Computed values

formula  space group  system  theory  result
Ni2LaSi  R-3m  +3.38% shear deformation between [0001] and [11-20]  DFT-r2SCAN  mean distance to the nearest neighbour 2.505 Å; shortest distance from Si to its first shell of neighbours 2.345 Å; longest distance from Si to its first shell of neighbours 2.355 Å
VTa3Se10  Amm2  -  DFT-PBEsol  density 5.266 g/cm³; mean distance to the nearest neighbour 2.361 Å; lattice constant a 8.592 Å; lattice constant b 8.616 Å; lattice constant c 11.79 Å; mean distance from the Se site to its first shell of neighbours 2.445 Å
Fe3Sr2LiO6  Fmmm  -  DFT-r2SCAN  magnetic moment 0.00 μB per atom
NiAs-type MoN  P63/mmc  +1% uniaxial strain along [0001], other dimensions held  DFT-r2SCAN  density of states within about 0.2 eV of the Fermi level 0.828 states/eV per atom; mean Fermi velocity 3.507 10⁵ m/s